Within DFT-LDA, rutile SnO2 [P42/mnm] (remark: doubtful: it includes the strain energy of another functional's geometry) is found to have an energy relative to the C2221 structure of -619.7 meV/atom. Within GGA-PBE, stishovite (SiO2) is found to have an energy relative to the C2221 structure of 194.4 meV/atom. alpha-cristobalite GeO2 was studied in rVV10 (remark: doubtful: it includes the strain energy of another functional's geometry), where its energy relative to the C2221 structure equals -43.19 meV/atom. Y3TaO7 [Cmcm] was studied in r²SCAN (remark: doubtful: it includes the strain energy of another functional's geometry), where its energy relative to the C2221 structure equals 2.19 meV/atom.